Computed values

Crystal & System & Method & Wiberg bond order of the Ce–O bond to the ligand & Ce–hydroxido Wiberg BO & Smallest Ce–O(water) Wiberg bond index (WBI) & max. WBI(Ce–OH2) \\
\hline
aqueous [Ce(H3SiO4)(OH)(H2O)6]²⁺ & square antiprismatic, singlet, ligand bound by 1 O, protonated at O ×3; ligand, in any protonation state: silicate & ωB97M-V/SMD//B3LYP-D4 with no outer waters & 1.00 & 1.27 & 0.32 & 0.36 \\